gas-phase reaction Ga(iPr-amd) + H2O → Ga(OH) + HiPr-amd, iPr-amd: N,N'-diisopropylacetamidinato by ωB97M-V//PBE0-D3(BJ) (remark: not checked against measurements) → Gibbs energy change on reaction at 298 K and 1 bar -17 kJ mol⁻¹, Gibbs energy change on reaction at 500 K and 1 bar -22 kJ mol⁻¹, Gibbs energy change on reaction at 700 K and 1 bar -28 kJ mol⁻¹